First-principles data

1. L12 YPd3: r²SCAN phonon energy below which half of the resistivity at 77 K lies 13 meV
2. C15 HfW2 [Fd-3m]: r²SCAN phonon energy below which half of the resistivity at 77 K lies 18 meV
3. CuInSn [F-43m]: PBEsol + spin-orbit coupling phonon energy below which half of the resistivity at 77 K lies 11 meV
4. Ni3PdSi4 [P21/m]: r²SCAN phonon energy below which half of the resistivity at 77 K lies 16 meV
5. Ca3Cu4Zn4 [I-43m]: r²SCAN phonon energy below which half of the resistivity at 77 K lies 11 meV
6. Ca3Ni7Zn2 [R-3m]: r²SCAN phonon energy below which half of the resistivity at 77 K lies 17 meV
7. L12 Cu3Ag [Pm-3m]: r²SCAN phonon energy below which half of the resistivity at 77 K lies 13 meV
8. rock-salt YSb [Fm-3m]: r²SCAN phonon energy below which half of the resistivity at 77 K lies 19 meV
9. AuCu3-type ScPd3: r²SCAN phonon energy below which half of the resistivity at 77 K lies 13 meV
10. PtAg7 [Fm-3m]: PBEsol + spin-orbit coupling phonon energy below which half of the resistivity at 77 K lies 12 meV
11. ZrB12 [Fm-3m]: r²SCAN phonon energy below which half of the resistivity at 77 K lies 11 meV
12. CaCu4Al [Cmmm]: r²SCAN phonon energy below which half of the resistivity at 77 K lies 14 meV
13. YPt2B [P6222]: r²SCAN phonon energy below which half of the resistivity at 77 K lies 9.6 meV
14. ScMgRh4Al2 [P4/mmm]: r²SCAN phonon energy below which half of the resistivity at 77 K lies 18 meV
15. LaCu4P3 [P4/nmm]: r²SCAN phonon energy below which half of the resistivity at 77 K lies 13 meV
16. Sc3As2S [P-3m1]: r²SCAN phonon energy below which half of the resistivity at 77 K lies 22 meV
17. Sc2ZrN3 [Immm]: r²SCAN phonon energy below which half of the resistivity at 77 K lies 24 meV
18. ZrTiSbP [P63mc]: PBEsol + spin-orbit coupling phonon energy below which half of the resistivity at 77 K lies 19 meV
19. MgAlSi [Pnma]: r²SCAN phonon energy below which half of the resistivity at 77 K lies 16 meV
20. Zr3CN2 [P-3m1]: r²SCAN phonon energy below which half of the resistivity at 77 K lies 21 meV
21. SrMgPd [Pnma]: r²SCAN phonon energy below which half of the resistivity at 77 K lies 10 meV
22. Ba2CuAu [Pmc21]: PBEsol + spin-orbit coupling phonon energy below which half of the resistivity at 77 K lies 7.3 meV
23. Zr4Sb2AsP [P-3m1]: PBEsol + spin-orbit coupling phonon energy below which half of the resistivity at 77 K lies 17 meV
24. Y3Ir2AuIn3 [P-62m]: PBEsol + spin-orbit coupling phonon energy below which half of the resistivity at 77 K lies 11 meV
25. Sc3PtGa5 [P-62m]: PBEsol + spin-orbit coupling phonon energy below which half of the resistivity at 77 K lies 17 meV
26. ε-Cu3Sn [Pmmn]: r²SCAN phonon energy below which half of the resistivity at 77 K lies 11 meV
27. Ge5Te6 [R-3m]: PBEsol + spin-orbit coupling phonon energy below which half of the resistivity at 77 K lies 8.4 meV
28. TaRu3 [P-6m2]: PBEsol + spin-orbit coupling phonon energy below which half of the resistivity at 77 K lies 16 meV
29. Mg4Ir2GeSi [P-6m2]: PBEsol + spin-orbit coupling phonon energy below which half of the resistivity at 77 K lies 12 meV
30. InSb-IV [Cmcm]: PBEsol + spin-orbit coupling phonon energy below which half of the resistivity at 77 K lies 6.9 meV
31. La2Pd2In [P4/mbm]: r²SCAN phonon energy below which half of the resistivity at 77 K lies 8.4 meV
32. Hf6NiSb2 [P-62m]: PBEsol + spin-orbit coupling phonon energy below which half of the resistivity at 77 K lies 11 meV